First-principles data

At the PET-OMAD-S (machine-learned potential) level, Ti4HfC2N3 [C2/m] shows a bulk modulus B_0 of 250 GPa. According to HSE06, Ge_Sn in strontium magnesium tin silicide SrMg2SnSi [I4mm] (1 in 5) has a density of electronic states g(E) within roughly 0.4 eV on either side of the Fermi level of 0.244 states/eV per atom. According to PET-OMat-S (machine-learned potential), neutral V_W in tungsten nitride W2N [P6_3/mmc] (24-atom cell, W-rich) has a ΔE_f of 2.71 eV. At the HSE06 level, Si substituting for Ge (next to 5 Ge, 2 Mo and 3 Ti) in TiMo2Ge6 [C222] (1 in 24) shows a density of electronic states g(E) within roughly 0.4 eV on either side of the Fermi level of 0.242 states/eV per atom. According to r2SCAN, the (100) surface of Pd8Au3 [C2/m] (8.5 Å film) has an E_surf of 1.69 J/m2. At the r2SCAN+SOC level, the intermetallic ZrPd2Zn2(100) surface [P4/mbm] (11.0 Å film) shows a density of electronic states g(E) within roughly 0.2 eV on either side of the Fermi level of 0.671 states/eV per atom. At the r2SCAN+SOC level, Al substituting for Ge (next to 1 Ge and 3 Sn) in Sn2Ge3C [Cm] (1 in 18) shows a density of electronic states g(E) within roughly 0.4 eV on either side of the Fermi level of 0.090 states/eV per atom. At the HSE06 level, Al_Sn (site 1 of 3) in intermetallic Sr2Cu3ZnSn4 [C222] (1 in 12) shows a ΔE_sub of 0.19 eV. At the LDA level, In substituting for Au (next to 10 Au and 2 Sn) in Au5Sn [R32] (1 in 20) (remark: doubtful: it includes the strain energy of another functional's geometry) shows a ΔE_sub of -0.35 eV. At the PBEsol level, the (11-20) face of sodium rhodium selenide NaRhSe2 [R-3m] (7.6 Å film) (remark: doubtful: the gap is so narrow that the bands may be crossed or inverted) shows a computed smallest valence-to-conduction band gap at the same k-point of 0.174 eV. According to r2SCAN-L, the (010) face of hafnium tungsten iridium oxide Hf2WIrO8 [Cmm2] (10.2 Å film) has a WF of 4.52 eV. According to AM05, Sc2AgAuAl2 [P3] (remark: doubtful: it includes the strain energy of another functional's geometry) has an E_form of -0.58 eV/atom. At the PBEsol level, W_V (7-fold site) in nickel vanadium oxide NiV2O6 [Amm2] (1 in 8) shows a unit-cell parameter a of 5.166 angstrom, a length of lattice vector b of 5.369 angstrom, a unit-cell parameter c of 9.193 angstrom, an avg. dopant–NN distance of 1.697 angstrom and a relative variation of the volume per atom of 1.237 %. At the PBEsol level, ZrScCo4Al2 [P4/mmm] shows an atomic volume of 13.2 Å3/atom. According to revTPSS, the pyrite-type MgTe2(110) surface (9.9 Å film) has a computed smallest valence-to-conduction band gap at the same k-point of 1.228 eV. According to r2SCAN, Sb_Sn in SnGe3Se3Te [R3m] (1 in 4) has a ΔE_sub of 1.25 eV. According to r2SCAN+rVV10, Fe substituting for W in W2B [I4/mcm] (6.25% Fe) has a density of electronic states g(E) within roughly 0.4 eV on either side of the Fermi level of 0.477 states/eV per atom, a spin polarization near the Fermi level of -5.80 %, a net spin magnetic moment per cell of 2.137 Bohr magnetons and a largest atomic spin magnetic moment of 2.462 Bohr magnetons. According to PET-MAD-S 1.6 (machine-learned potential), intermetallic Ca3IrSn3 [C2/m] has an E_form of -0.71 eV/atom. At the PBEsol level, neutral V_H (site 2 of 2) in K4H3F [I4/mmm] (32-atom cell) shows a net spin magnetic moment per cell of 1 Bohr magnetons and a largest atomic spin magnetic moment of 0.011 Bohr magnetons. At the MACE-MPA-0 (machine-learned potential) level, Au12Cu3Zn [P4/mmm] shows a bulk modulus B_0 of 130 GPa. According to HSE06+D3, a sheet of scandium selenide Sc2Se3 [R-3m] (2 layers) has an EA of 4.68 eV. According to BEEF-vdW, Ge_Pb in PbK2SeTe [P-1] (1 in 6) (remark: doubtful: it includes the strain energy of another functional's geometry) has a ΔE_sub of 0.34 eV. At the PBEsol level, neutral Ru_Ge in Co3RuGe3Si [R3] (32-atom cell, from the pure elements) shows a ΔE_f of 1.79 eV. According to PBEsol, the (100) surface of SrGeOSe2 [P212121] (4.6 Å film) has an IP of 5.56 eV. According to SevenNet-0 (machine-learned potential), Pt2Ta2SiGe [Pmn2_1] has an atomic volume of 15.9 Å3/atom. At the r2SCAN level, the indium gallium aluminum antimonide In3Ga2AlSb6 [Pm] shows a unit-cell parameter a of 7.791 angstrom, a length of lattice vector b of 4.486 angstrom and a unit-cell parameter c of 10.98 angstrom. According to r2SCAN+D3(BJ)-ATM, a neutral Na-on-Pd antisite in NaLuPd6O8 [Pm-3] (32-atom cell) (remark: doubtful: the moment doesn't fit the electron count, so bands are partly filled on this k-mesh) has a net spin magnetic moment per cell of 0.520 Bohr magnetons and a largest atomic spin magnetic moment of 0.057 Bohr magnetons. According to HSE06, the intermetallic SrPdIn4(100) surface [P2_1/m] (8.8 Å film) has a WF of 3.32 eV. According to r2SCAN+rVV10, a sheet of ordered Hf0.5Zr0.5S2 [C2/m] (1 layer) has an IP of 6.76 eV. According to HSE06, Nb_U in potassium barium uranium oxide K4BaU3O12 [Im-3m] (1 in 6) has a computed widest band gap in the vicinity of the Fermi level of 2.890 eV, a computed gap between the highest occupied and lowest unoccupied levels of 0.000 eV, a net spin magnetic moment per cell of 1 Bohr magnetons and a largest atomic spin magnetic moment of 0.222 Bohr magnetons. At the LC-ωPBE level, the strontium zirconium oxide Sr2Zr3O8 [C2/m] shows a bulk modulus B_0 of 118 GPa. At the r2SCAN level, a neutral O interstitial in Mg6RhAg2 [P-3m1] (36-atom cell, from the pure elements) shows a ΔE_f of -4.26 eV.